{"formula": "Y2PdTe", "sg": "R-3m", "xc": "r2SCAN meta-GGA", "ΔH_f [eV/atom]": -1.19}
{"formula": "CaO2", "sg": "Pa-3", "xc": "SevenNet-0 (machine-learned potential)", "ΔH_f [eV/atom]": -1.92, "measured": "CaO2 (I4/mmm): formation enthalpy = -652.7 kJ/mol (298 K)"}
{"formula": "Hf2Ta3MoC6", "sg": "P-3m1", "xc": "HSE06 hybrid DFT", "remark": "doubtful: it includes the strain energy of another functional's geometry", "ΔH_f [eV/atom]": -0.72}
{"formula": "PbZn3Hg2S5Se", "sg": "Cm, no. 8", "xc": "HSE06 hybrid DFT", "ΔH_f [eV/atom]": -0.60}
{"formula": "CsInS2", "sg": "R-3m, no. 166", "xc": "r2SCAN+rVV10", "ΔH_f [eV/atom]": -1.17}
{"formula": "Nb3Ru2Cu", "sg": "P4/mmm, no. 123", "xc": "r2SCAN meta-GGA", "ΔH_f [eV/atom]": -0.10}
{"formula": "Cu2MgSiSeSTe2", "sg": "Cm, no. 8", "xc": "GGA-PBEsol", "ΔH_f [eV/atom]": -0.40}
{"formula": "AgNCO", "sg": "Cmcm, no. 63", "xc": "RPA@r2SCAN", "ΔH_f [eV/atom]": 0.46}
{"formula": "Cs3AgTe", "sg": "P63/m, no. 176", "xc": "DFT-LDA", "ΔH_f [eV/atom]": -0.60}
{"formula": "H8PNF2", "sg": "F-43m, no. 216", "xc": "SevenNet-0+D3(BJ) (machine-learned potential)", "ΔH_f [eV/atom]": -0.70}
{"formula": "Sr2Ir3Ge", "sg": "R-3m, no. 166", "xc": "r2SCAN meta-GGA", "ΔH_f [eV/atom]": -0.41}
{"formula": "MgScCo3Ni", "sg": "R3m, no. 160", "xc": "r2SCAN meta-GGA", "ΔH_f [eV/atom]": -0.23}
{"formula": "BaSr2S3", "sg": "Immm", "xc": "r2SCAN meta-GGA", "ΔH_f [eV/atom]": -2.25}
{"formula": "CuSiP2", "sg": "I-42d, no. 122", "xc": "r2SCAN+SOC", "ΔH_f [eV/atom]": -0.18}
{"formula": "MgHgSe2", "sg": "R3m", "xc": "GGA-PBEsol", "ΔH_f [eV/atom]": -0.70}
{"formula": "MgLaRh4", "sg": "F-43m, no. 216", "xc": "optB88-vdW", "remark": "doubtful: it includes the strain energy of another functional's geometry", "ΔH_f [eV/atom]": -0.48}
{"formula": "Ba2LaPt3Sn3", "sg": "R32, no. 155", "xc": "GGA-PBEsol", "ΔH_f [eV/atom]": -0.79}
{"formula": "WZn", "sg": "P21/m, no. 11", "xc": "AM05", "ΔH_f [eV/atom]": 0.19}
{"formula": "PbZn2SeTe2", "sg": "P3m1, no. 156", "xc": "r2SCAN+rVV10", "ΔH_f [eV/atom]": -0.38}
{"formula": "W2Re", "sg": "Cmmm", "xc": "MACE-MPA-0 (machine-learned potential)", "ΔH_f [eV/atom]": 0.05}
{"formula": "Na2SnF6", "sg": "P-31m", "xc": "r2SCAN+D3(BJ)-ATM", "ΔH_f [eV/atom]": -2.96}
{"formula": "Cs3RbBr3I", "sg": "Amm2, no. 38", "xc": "GGA-PBEsol", "ΔH_f [eV/atom]": -1.84}
{"formula": "MgHg3Se2Te2", "sg": "Cmm2, no. 35", "xc": "r2SCAN meta-GGA", "ΔH_f [eV/atom]": -0.46}
{"formula": "BaPtSe6", "sg": "P-1, no. 2", "xc": "HSE06 hybrid DFT", "ΔH_f [eV/atom]": -0.67}
{"formula": "TiTa2Si6", "sg": "C222, no. 21", "xc": "r2SCAN+SOC", "ΔH_f [eV/atom]": -0.50}
{"formula": "HfZr3N4", "sg": "Pm-3m, no. 221", "xc": "PET-OMat-S (machine-learned potential)", "ΔH_f [eV/atom]": -1.81}
{"formula": "B2CSe", "sg": "I-42d, no. 122", "xc": "RPA@r2SCAN", "ΔH_f [eV/atom]": -0.03}
{"formula": "CaSc2HfO6", "sg": "R-3", "xc": "MS1", "ΔH_f [eV/atom]": -3.55}
{"formula": "Pb3Hf2O7", "sg": "I4/mmm, no. 139", "xc": "revTPSS", "remark": "doubtful: it includes the strain energy of another functional's geometry", "ΔH_f [eV/atom]": -2.27}
{"formula": "InAl2NAs2", "sg": "Imm2, no. 44", "xc": "r2SCAN meta-GGA", "ΔH_f [eV/atom]": -0.59}
{"formula": "ZnIn2Se4", "sg": "Fd-3m", "xc": "r2SCAN meta-GGA", "ΔH_f [eV/atom]": -0.71}
{"formula": "Sc2Rh3Ge", "sg": "R-3m, no. 166", "xc": "GGA-PBEsol", "ΔH_f [eV/atom]": -0.89}